Simulation summary

Ga2ZnTe2Se2 in C2
functional: r2SCAN+rVV10 and r2SCAN
effective e_33 along the optimum direction: 0.12 C m⁻²
largest longitudinal piezoelectric charge coefficient: 1.9 pC/N
largest piezoelectric shear constant d: 3.7 pC/N
magnitude of the hydrostatic piezoelectric coefficient d_h: 0.2 pC/N
maximum longitudinal piezoelectric voltage coefficient: 19.0 mV m/N
highest electromechanical coupling constant K² (thickness mode): 0.2 %

pseudocubic Si3P4 in P-43m
functional: DFT (r2SCAN)
effective e_33 along the optimum direction: 0.12 C m⁻²
largest longitudinal piezoelectric charge coefficient: 0.8 pC/N
largest piezoelectric shear constant d: 1.3 pC/N
magnitude of the hydrostatic piezoelectric coefficient d_h: 0.0 pC/N
maximum longitudinal piezoelectric voltage coefficient: 6.7 mV m/N
highest electromechanical coupling constant K² (thickness mode): 0.1 %

Ag7PS6 in P2_13
functional: DFT (r2SCAN)
effective e_33 along the optimum direction: 0.33 C m⁻²
largest longitudinal piezoelectric charge coefficient: 10.8 pC/N
largest piezoelectric shear constant d: 18.7 pC/N
magnitude of the hydrostatic piezoelectric coefficient d_h: 0.0 pC/N
maximum longitudinal piezoelectric voltage coefficient: 74.3 mV m/N
highest electromechanical coupling constant K² (thickness mode): 1.1 %

InBi3Se6 in R3m
functional: r2SCAN+rVV10 and r2SCAN
effective e_33 along the optimum direction: 1.80 C m⁻²
largest longitudinal piezoelectric charge coefficient: 48.2 pC/N
largest piezoelectric shear constant d: 93.1 pC/N
magnitude of the hydrostatic piezoelectric coefficient d_h: 5.1 pC/N
maximum longitudinal piezoelectric voltage coefficient: 77.0 mV m/N
highest electromechanical coupling constant K² (thickness mode): 8.2 %

Pd4TiZr2Sb4 in I-42m
functional: DFT (r2SCAN)
effective e_33 along the optimum direction: 0.00 C m⁻²
largest longitudinal piezoelectric charge coefficient: 0.0 pC/N
largest piezoelectric shear constant d: 0.3 pC/N
magnitude of the hydrostatic piezoelectric coefficient d_h: 0.0 pC/N
maximum longitudinal piezoelectric voltage coefficient: 0.1 mV m/N
highest electromechanical coupling constant K² (thickness mode): 0.0 %

AsSe2 in C2
functional: r2SCAN+rVV10 and r2SCAN
effective e_33 along the optimum direction: 1.49 C m⁻²
largest longitudinal piezoelectric charge coefficient: 65.5 pC/N
largest piezoelectric shear constant d: 67.1 pC/N
magnitude of the hydrostatic piezoelectric coefficient d_h: 52.3 pC/N
maximum longitudinal piezoelectric voltage coefficient: 255 mV m/N
highest electromechanical coupling constant K² (thickness mode): 33.7 %

Mg2CdZnSe4 in I-42m
functional: r2SCAN+rVV10 and r2SCAN
effective e_33 along the optimum direction: 0.23 C m⁻²
largest longitudinal piezoelectric charge coefficient: 4.3 pC/N
largest piezoelectric shear constant d: 7.7 pC/N
magnitude of the hydrostatic piezoelectric coefficient d_h: 0.0 pC/N
maximum longitudinal piezoelectric voltage coefficient: 58.8 mV m/N
highest electromechanical coupling constant K² (thickness mode): 0.8 %

Al2Mg2BaN4 in Cm
functional: DFT (r2SCAN)
effective e_33 along the optimum direction: 0.25 C m⁻²
largest longitudinal piezoelectric charge coefficient: 1.1 pC/N
largest piezoelectric shear constant d: 2.0 pC/N
magnitude of the hydrostatic piezoelectric coefficient d_h: 0.8 pC/N
maximum longitudinal piezoelectric voltage coefficient: 8.4 mV m/N
highest electromechanical coupling constant K² (thickness mode): 0.2 %

ZnCaSrSbAs in Cmc2_1
functional: r2SCAN+rVV10 and r2SCAN
effective e_33 along the optimum direction: 0.51 C m⁻²
largest longitudinal piezoelectric charge coefficient: 7.6 pC/N
largest piezoelectric shear constant d: 13.3 pC/N
magnitude of the hydrostatic piezoelectric coefficient d_h: 0.6 pC/N
maximum longitudinal piezoelectric voltage coefficient: 47.7 mV m/N
highest electromechanical coupling constant K² (thickness mode): 2.0 %

CaZrAs2O8 in I-4m2
functional: DFT (r2SCAN)
effective e_33 along the optimum direction: 0.42 C m⁻²
largest longitudinal piezoelectric charge coefficient: 2.9 pC/N
largest piezoelectric shear constant d: 6.6 pC/N
magnitude of the hydrostatic piezoelectric coefficient d_h: 0.0 pC/N
maximum longitudinal piezoelectric voltage coefficient: 27.8 mV m/N
highest electromechanical coupling constant K² (thickness mode): 0.7 %

melilite-type MgSr2Ge2O7
functional: DFT (r2SCAN)
effective e_33 along the optimum direction: 0.07 C m⁻²
largest longitudinal piezoelectric charge coefficient: 1.3 pC/N
largest piezoelectric shear constant d: 4.1 pC/N
magnitude of the hydrostatic piezoelectric coefficient d_h: 0.0 pC/N
maximum longitudinal piezoelectric voltage coefficient: 16.2 mV m/N
highest electromechanical coupling constant K² (thickness mode): 0.0 %

Ga3LaCaOS6 in P2_1
functional: DFT (r2SCAN)
effective e_33 along the optimum direction: 0.23 C m⁻²
largest longitudinal piezoelectric charge coefficient: 3.3 pC/N
largest piezoelectric shear constant d: 5.2 pC/N
magnitude of the hydrostatic piezoelectric coefficient d_h: 2.0 pC/N
maximum longitudinal piezoelectric voltage coefficient: 32.9 mV m/N
highest electromechanical coupling constant K² (thickness mode): 0.5 %

ordered In0.75Ga0.25P in P-43m
functional: DFT (r2SCAN)
effective e_33 along the optimum direction: 0.04 C m⁻²
largest longitudinal piezoelectric charge coefficient: 0.4 pC/N
largest piezoelectric shear constant d: 0.7 pC/N
magnitude of the hydrostatic piezoelectric coefficient d_h: 0.0 pC/N
maximum longitudinal piezoelectric voltage coefficient: 3.6 mV m/N
highest electromechanical coupling constant K² (thickness mode): 0.0 %

Mg2Ca2GeSi in P4mm
functional: DFT (r2SCAN)
effective e_33 along the optimum direction: 0.02 C m⁻²
largest longitudinal piezoelectric charge coefficient: 0.2 pC/N
largest piezoelectric shear constant d: 0.2 pC/N
magnitude of the hydrostatic piezoelectric coefficient d_h: 0.1 pC/N
maximum longitudinal piezoelectric voltage coefficient: 1.1 mV m/N
highest electromechanical coupling constant K² (thickness mode): 0.0 %

VC10N2H8F3 in I222
functional: r2SCAN+rVV10 and HSE06
effective e_33 along the optimum direction: 0.04 C m⁻²
magnitude of the hydrostatic piezoelectric coefficient d_h: 0.0 pC/N
highest electromechanical coupling constant K² (thickness mode): 0.2 %

GaInZnTeS3 in P1
functional: r2SCAN+rVV10 and r2SCAN
effective e_33 along the optimum direction: 0.38 C m⁻²
largest longitudinal piezoelectric charge coefficient: 5.2 pC/N
largest piezoelectric shear constant d: 9.6 pC/N
magnitude of the hydrostatic piezoelectric coefficient d_h: 1.1 pC/N
maximum longitudinal piezoelectric voltage coefficient: 62.7 mV m/N
highest electromechanical coupling constant K² (thickness mode): 1.8 %

YP3O9 in Cc
functional: DFT (r2SCAN)
effective e_33 along the optimum direction: 0.16 C m⁻²
largest longitudinal piezoelectric charge coefficient: 3.5 pC/N
largest piezoelectric shear constant d: 4.8 pC/N
magnitude of the hydrostatic piezoelectric coefficient d_h: 4.2 pC/N
maximum longitudinal piezoelectric voltage coefficient: 71.3 mV m/N
highest electromechanical coupling constant K² (thickness mode): 1.1 %

BeZnTe2 in Pmn2_1
functional: r2SCAN+rVV10 and r2SCAN
effective e_33 along the optimum direction: 0.18 C m⁻²
largest longitudinal piezoelectric charge coefficient: 1.8 pC/N
largest piezoelectric shear constant d: 2.1 pC/N
magnitude of the hydrostatic piezoelectric coefficient d_h: 0.5 pC/N
maximum longitudinal piezoelectric voltage coefficient: 21.3 mV m/N
highest electromechanical coupling constant K² (thickness mode): 0.3 %

LaCrSbO6 in Cc
functional: r2SCAN+U and HSE06
effective e_33 along the optimum direction: 0.72 C m⁻²
largest longitudinal piezoelectric charge coefficient: 5.9 pC/N
largest piezoelectric shear constant d: 8.0 pC/N
magnitude of the hydrostatic piezoelectric coefficient d_h: 3.3 pC/N
maximum longitudinal piezoelectric voltage coefficient: 36.0 mV m/N
highest electromechanical coupling constant K² (thickness mode): 1.5 %

TiSrGe2O7 in C2
functional: DFT (r2SCAN)
effective e_33 along the optimum direction: 1.09 C m⁻²
largest longitudinal piezoelectric charge coefficient: 5.6 pC/N
largest piezoelectric shear constant d: 10.8 pC/N
magnitude of the hydrostatic piezoelectric coefficient d_h: 6.0 pC/N
maximum longitudinal piezoelectric voltage coefficient: 40.6 mV m/N
highest electromechanical coupling constant K² (thickness mode): 4.5 %